DFT results

[LAK] InAlO₃ in P6₃/mmc, no. 194, -0.75% isotropic strain within the (0001) plane: hole mass (harmonic mean over directions) = 1.586 m_e, energy relative to the unstrained cell = 1.646 meV/atom, mean in-plane stress, positive in tension = -2.625 GPa
[r2SCAN meta-GGA] Li2TaNbO6 in R-3: hole mass (harmonic mean over directions) = 1.691 m_e
[WC] Ge₃Si₃N₈ in R-3m, no. 166: hole mass (harmonic mean over directions) = 0.629 m_e
[PBEsol+D3(BJ)] rutile-type zinc(II) fluoride (remark: doubtful): hole mass (harmonic mean over directions) = 3.026 m_e
[LDA (VWN)] Ca2ZnMoO6 in I4/m (remark: doubtful): hole mass (harmonic mean over directions) = 7.090 m_e
[PBE+D3(BJ)] TiCl4 in P2/c, on the lattice of HfCl4 (remark: doubtful): hole mass (harmonic mean over directions) = 3.194 m_e
[GGA-PBE] Hf₂SnSiO₈ in I-4m2, no. 119, uniaxial [110] strain of -2.4% (remark: doubtful): hole mass (harmonic mean over directions) = 3.594 m_e
[WC] cubic barium titanium oxide (remark: doubtful): hole mass (harmonic mean over directions) = 1.102 m_e
[GGA-PBE] BiScSe2Te in R3m: hole mass (harmonic mean over directions) = 0.944 m_e
[GGA-PBE] Ga4Al2P3As3 in Cm, +3% uniaxial strain along [010], other dimensions held: hole mass (harmonic mean over directions) = 0.179 m_e, energy relative to the unstrained cell = 7.698 meV/atom, uniaxial stress, positive in tension = 3.722 GPa
[DFT-LDA] 4H-zinc(II) sulfide, +1.5% isotropic strain within the (0001) plane: hole mass (harmonic mean over directions) = 0.361 m_e, mean in-plane stress, positive in tension = 2.477 GPa [experiment: unstrained ZnS (wurtzite, P63mc): hole mass 0.6 m_e]
[mBJ] Sn₂GaTaO₆ in P4/mmm, no. 123 (remark: doubtful): hole mass (harmonic mean over directions) = 0.599 m_e
[SCAN] Al2ScInN4 in P2/m, +1.6% uniaxial strain along [001] (remark: doubtful): hole mass (harmonic mean over directions) = 0.680 m_e
[r2SCAN meta-GGA] KBBF (KBe₂BO₃F₂), -1.5% isotropic strain within the (0001) plane (remark: doubtful): hole mass (harmonic mean over directions) = 2.090 m_e
[TPSS] AgAu3O2 in R-3m, +1.5% biaxial strain in the (0001) plane, other dimensions held: hole mass (harmonic mean over directions) = 0.375 m_e, energy relative to the unstrained cell = 2.990 meV/atom, mean in-plane stress, positive in tension = 1.965 GPa
[GGA-PBEsol] InGaAl₂N₄ in P-6m2, no. 187, P = 2 GPa: hole mass (harmonic mean over directions) = 0.589 m_e
[r2SCAN meta-GGA] HfSi₃C₄ in P3m1, no. 156: hole mass (harmonic mean over directions) = 2.310 m_e
[GGA-PBE] CaPbZrTiO6 in Pm, +3% biaxial strain in the (010) plane (remark: doubtful): hole mass (harmonic mean over directions) = 1.691 m_e
[GGA-PBE] Na2Si2O5 in I41/a: hole mass (harmonic mean over directions) = 5.774 m_e
[GLLB-SC] Ge₂SeTe, 2D form, in-plane uniaxial ε = -1%, ⊥ shortest lattice translation: hole mass (harmonic mean over directions) = 0.163 m_e
[GGA-PBE] InGa₃N₄ in Pm, no. 6, uniaxial [010] strain of -2%: hole mass (harmonic mean over directions) = 0.295 m_e, energy relative to the unstrained cell = 3.858 meV/atom, uniaxial stress, positive in tension = -4.791 GPa
[DFT-LDA] Ca₂H₃NO₆ in P-62m, no. 189: hole mass (harmonic mean over directions) = 3.204 m_e
[GGA-PBEsol] Ca2TiPbO6 in P4/mmm (remark: doubtful): hole mass (harmonic mean over directions) = 0.545 m_e
[RPBE] Be2LuN2Cl in P-6m2 (remark: doubtful): hole mass (harmonic mean over directions) = 1.141 m_e
[GGA-PBEsol] TiSi3O8 in P3m1: hole mass (harmonic mean over directions) = 1.495 m_e
[DFT-LDA] NaAs in P2₁2₁2₁, no. 19, P = 3 GPa: hole mass (harmonic mean over directions) = 0.575 m_e
[GGA-PBEsol] ZrTi₃O₈ in Cm, no. 8, +3% isotropic strain within the (010) plane: hole mass (harmonic mean over directions) = 2.291 m_e, energy relative to the unstrained cell = 16.32 meV/atom, mean in-plane stress, positive in tension = 6.958 GPa
[GGA-PBEsol] Zn₅SeTe₄ in R3m, no. 160: hole mass (harmonic mean over directions) = 0.187 m_e
[rev-vdW-DF2] wurtz-stannite Li₂CdSnS₄, +3.6% isotropic strain within the (001) plane: hole mass (harmonic mean over directions) = 0.571 m_e
[mBJ] MgZn₃S₃Se in R3m, no. 160, uniaxial [1-100] strain of +1.5%, laterally clamped: hole mass (harmonic mean over directions) = 0.591 m_e
[GGA-PBEsol] SnPbZrTiO₆ in Pmm2, no. 25: hole mass (harmonic mean over directions) = 0.480 m_e
[PBE+U] Pb2SnHf3O9 in P-3m1: hole mass (harmonic mean over directions) = 0.488 m_e